| crystal | space group | system | functional | remark | result |
|---|---|---|---|---|---|
| amorphous phase of In-Ga-Zn-O with 1:1:2 cation stoichiometry | - | In atom (bonded to 6 O; 3.61 Å from the defect) at an O vacancy holding one H (charge -1; as H on metal; the missing O was bonded to 1 In, 1 Ga and 2 Zn; nearest metals In at 1.6 Å, Ga at 1.6 Å, Zn at 2.5 Å, Ga at 2.9 Å and Zn at 2.9 Å) | r²SCAN | such values missed their lab check, which had only other elements; a learned potential made the glass; metals trap two of the electrons, and in HSE06 such forms are almost never as stable as charge +1 | quadrupole coupling C_Q of ¹¹⁵In -160 MHz; field-gradient asymmetry η 0.64 |
| Sn_Ru in a-Ru70Ta30 | - | averaged over sites | PBEsol on r2SCAN geometries | not checked against measurements; a learned potential made the glass | substitution energy (against bulk Sn and bulk Ru) 0.48 eV |
| Ti atom inserted into amorphous Al2O3 | - | most stable site in each amorphous cell, cell-averaged | DD-PBE0 on r2SCAN geometries | not checked against measurements; a learned potential made the glass | transition level above valence band (+4/+3) 2.60 eV; transition level above valence band (+3/+2) 4.61 eV |
| magnesium oxide (MgO) | - | Co atom occupying a Mg lattice site (Co(Mg)), charge -1, spin 1, about Oh symmetry, nucleus: Co with 6 O at 2.21 Å, part of the defect and with the most spin | HSE06 | - | net spin on the atom (in its Voronoi cell) 1.909 electrons; net s spin on the atom (in its PAW sphere) 0.004 electrons; net p spin on the atom (in its PAW sphere) 0.005 electrons; net d spin on the atom (in its PAW sphere) 1.910 electrons |
| (101) surface of α-cristobalite SiO2 with 4.9 Q³ silanols/nm² | - | band of the torsion of OH bonded to Hf (one mode per cell) at the reacting site after the step O-HfCl(OH)2* + H2O → O-Hf(OH)3* + HCl (earlier: HfCl4 binds at O-H and loses Cl as HCl, then H2O replaces the grafted group's Cl with OH, releasing HCl (twice)), 1.6 nm² supercell | r2SCAN+rVV10 | such values missed their lab check in r2SCAN+rVV10; the product may have lower forms; less sure, as it couples to atoms that were held | harmonic wavenumber 448 cm-1; harmonic wavenumber with D in place of H 344 cm-1 |
| zirconium silicate (ZrSiO4) | I4_1/amd, no. 141 | N–N defect pair (N(O)–N(O)), lowest formation energy configuration for each q | HSE06 | the pair may not be bound; its two charges lie on unlike sites or axes; not checked against measurements | transition level above valence band (0/-2) 3.39 eV; pressure coefficient of the transition level's height above the valence band (0/-2) 18 meV/GPa; pressure coefficient of the transition level's depth below the conduction band (0/-2) 9 meV/GPa |
| clean (110) surface of molybdenum | - | band of the C-H stretch of CH3 bonded to Mo and Si (the 3rd highest in wavenumber of 3 such; one mode per cell) at the reacting site before the step F* + SiMe3* → SiMe3F (earlier: SiMe3F dissociates at its bond to F), 1.1 nm² supercell | PBEsol | such values missed their lab check in r2SCAN+rVV10 | harmonic wavenumber 2428 cm-1 |
| wurtzite GaN | P63mc | Sr on Ga's site, charge +1, spin 1, about Cs symmetry, nucleus: N with 3 Ga at 1.96 to 1.99 Å and 1 Sr at 2.34 Å, with the most spin, mean of 2 alike | HSE06 | - | principal ¹⁴N hyperfine value (smallest in size) -3.37 MHz; principal ¹⁴N hyperfine value (middle in size) -3.55 MHz; principal ¹⁴N hyperfine value (largest in size) 52.0 MHz; core-polarization part of the isotropic ¹⁴N hyperfine coupling -18.9 MHz |